{"formula": "AlEt2Cl adsorbed on α-cristobalite SiO2(101) with 4.9 single silanols per nm²", "case": "coverage 0.61 per nm², intact", "xc": "r²SCAN+rVV10", "shortest bond from adsorbate Al to surface O [Å]": 1.94, "shortest hydrogen bond (O-H···Cl, from the surface's H to the acceptor) [Å]": 2.24, "largest change in Al-Cl bond length on adsorption [Å]": 0.104, "largest change in Al-C bond length on adsorption [Å]": 0.018}